Calculated properties

GGA-PBEsol gives Ba on the Sr site (Ba<sub>Sr</sub>) in orthorhombic perovskite SrZrO<sub>3</sub> in Pnma, orthorhombic (1 in 8) a theoretical maximum gap around the Fermi energy of 3.676 eV and a theoretical energy separation between the highest filled and lowest empty states of 3.676 eV.
HSE06@PBE gives the (110) surface of RbKCl2 in P4/mmm (19.7 Å film) an E<sub>vac</sub> − E<sub>VBM</sub> of 7.09 eV.
GGA-PBEsol predicts that tetragonal LiAgCl<sub>2</sub> in P4/mmm, tetragonal has a minimum optical phonon frequency ω<sub>min</sub> at the Γ point (imaginary modes negative) of 50.78 cm^-1 and an average electronic part of the relative permittivity of 4.255.
PBE+D3(BJ) gives a sheet of VOCl in Pmmn (1 layer) an energy of cleavage of 0.26 J m⁻².